r2SCAN+rVV10 predicts that BaPb4S5 in Immm has a nearest neighbours (Pb–S) of 2.95 Å and a nearest neighbours (Ba–S) of 3.02 Å.

r2SCAN+rVV10 predicts that BaPdAuBi2 in P21/m has a nearest neighbours (Pd–Bi) of 2.73 Å, a nearest neighbours (Au–Bi) of 2.89 Å and a nearest neighbours (Ba–Au) of 3.41 Å.

r2SCAN gives TaCo2B2 in Cmc21 a nearest neighbours (B–B) of 1.84 Å, a nearest neighbours (Co–B) of 2.03 Å and a nearest neighbours (Ta–B) of 2.46 Å.

r2SCAN gives Ti6Ga2O in Fm-3m a nearest neighbours (Ti–O) of 2.10 Å and a nearest neighbours (Ti–Ga) of 2.86 Å.

r2SCAN+rVV10 predicts that PaSe2I2 in C2/m has a nearest neighbours (Se–Se) of 2.35 Å, a nearest neighbours (Pa–Se) of 2.90 Å and a nearest neighbours (Pa–I) of 3.13 Å.

r2SCAN predicts that Y2FeGa8 in P4/mmm has a nearest neighbours (Fe–Ga) of 2.48 Å, a nearest neighbours (Ga–Ga) of 2.60 Å and a nearest neighbours (Y–Ga) of 2.99 Å.

r2SCAN+U gives NaCeCl4 in P-1 a nearest neighbours (Ce–Cl) of 2.69 Å and a nearest neighbours (Na–Cl) of 2.76 Å.

r2SCAN+rVV10 predicts that Sn6Te5S in C2/m has a nearest neighbours (Sn–S) of 2.97 Å and a nearest neighbours (Sn–Te) of 3.11 Å.

r2SCAN+rVV10 gives ordered Cs0.125Rb0.375K0.5Br in R-3m a nearest neighbours (K–Br) of 3.24 Å, a nearest neighbours (Rb–Br) of 3.43 Å and a nearest neighbours (Cs–Br) of 3.50 Å.

r2SCAN predicts that Ir2CuSi in Fm-3m has a nearest neighbours (Ir–Cu) of 2.55 Å and a nearest neighbours (Ir–Si) of 2.55 Å.

r2SCAN gives PtCu2Zn6 in P-3m1 a nearest neighbours (Zn–Zn) of 2.52 Å, a nearest neighbours (Cu–Zn) of 2.54 Å and a nearest neighbours (Pt–Zn) of 2.58 Å.

r2SCAN predicts that LaAcSn6 in P4/mmm has a nearest neighbours (La–Sn) of 3.39 Å, a nearest neighbours (Sn–Sn) of 3.39 Å and a nearest neighbours (Ac–Sn) of 3.44 Å.

r2SCAN+rVV10 predicts that TlIn2PuI6 in R3 has a nearest neighbours (Pu–I) of 3.09 Å, a nearest neighbours (Tl–I) of 3.40 Å and a nearest neighbours (In–I) of 3.42 Å.

r2SCAN predicts that Sc5Mg4Ni in P4/mmm has a nearest neighbours (Sc–Ni) of 2.73 Å and a nearest neighbours (Sc–Mg) of 3.18 Å.

r2SCAN gives PdZn7 in Fm-3m a nearest neighbours (Pd–Zn) of 2.70 Å and a nearest neighbours (Zn–Zn) of 2.70 Å.

r2SCAN gives Ta3RhPt2 in P4/mmm a nearest neighbours (Ta–Rh) of 2.77 Å, a nearest neighbours (Pt–Pt) of 2.81 Å and a nearest neighbours (Ta–Ta) of 2.81 Å.

r2SCAN gives Ca2Mg2Cu3 in C2/m a nearest neighbours (Cu–Cu) of 2.34 Å, a nearest neighbours (Mg–Cu) of 2.59 Å and a nearest neighbours (Ca–Cu) of 2.80 Å.

r2SCAN gives Pd4Cu3Te in Fmmm a nearest neighbours (Pd–Cu) of 2.64 Å and a nearest neighbours (Pd–Te) of 2.71 Å.

r2SCAN predicts that YRu2Sb2 in I4/mmm has a nearest neighbours (Ru–Sb) of 2.55 Å and a nearest neighbours (Y–Sb) of 3.41 Å.

r2SCAN+rVV10 gives Mn2CrTe4 in Imma a nearest neighbours (Mn–Te) of 2.77 Å and a nearest neighbours (Cr–Te) of 2.79 Å.

r2SCAN+U+rVV10 predicts that ZnFeI4 in I-4 has a nearest neighbours (Zn–I) of 2.62 Å and a nearest neighbours (Fe–I) of 2.66 Å.

r2SCAN+rVV10 gives Sc3SeBr4Cl3 in P3m1 a nearest neighbours (Sc–Cl) of 2.50 Å, a nearest neighbours (Sc–Se) of 2.60 Å and a nearest neighbours (Sc–Br) of 2.65 Å.

r2SCAN+rVV10 predicts that FrKTe2 in P-62m has a nearest neighbours (Te–Te) of 2.77 Å, a nearest neighbours (K–Te) of 3.68 Å and a nearest neighbours (Fr–Te) of 3.82 Å.

r2SCAN gives Sr2Pd4Sb3 in Cmce a nearest neighbours (Pd–Sb) of 2.74 Å and a nearest neighbours (Sr–Pd) of 3.06 Å.

r2SCAN gives CaAgZn in C2/m a nearest neighbours (Zn–Zn) of 2.58 Å, a nearest neighbours (Ag–Zn) of 2.65 Å and a nearest neighbours (Ca–Ag) of 3.17 Å.

r2SCAN predicts that BaNiAuGa2 in P4/nmm has a nearest neighbours (Ni–Ga) of 2.43 Å, a nearest neighbours (Au–Ga) of 2.65 Å and a nearest neighbours (Ba–Ni) of 3.36 Å.

r2SCAN+rVV10 gives CaIn6Bi2 in C2/m a nearest neighbours (In–In) of 2.92 Å, a nearest neighbours (In–Bi) of 3.07 Å and a nearest neighbours (Ca–In) of 3.20 Å.

r2SCAN predicts that Y2Rh6C in Fm-3m has a nearest neighbours (Rh–C) of 2.07 Å and a nearest neighbours (Y–Rh) of 2.88 Å.

r2SCAN+U gives ordered Na1.5Li1.5FeCO7P in P1 a nearest neighbours (C–O) of 1.28 Å, a nearest neighbours (P–O) of 1.53 Å, a nearest neighbours (Li–O) of 1.91 Å, a nearest neighbours (Fe–O) of 2.03 Å and a nearest neighbours (Na–O) of 2.24 Å.

r2SCAN predicts that LaRh2Si in Cmcm has a nearest neighbours (Rh–Si) of 2.37 Å and a nearest neighbours (La–Rh) of 3.02 Å.

r2SCAN gives Hf4Al2CN in P-3m1 a nearest neighbours (Hf–C) of 2.25 Å, a nearest neighbours (Hf–N) of 2.25 Å and a nearest neighbours (Hf–Al) of 2.94 Å.

r2SCAN+U predicts that NiFe3Sb2(PO4)6 in R3 has a nearest neighbours (P–O) of 1.49 Å, a nearest neighbours (Fe–O) of 1.88 Å, a nearest neighbours (Ni–O) of 1.97 Å and a nearest neighbours (Sb–O) of 2.14 Å.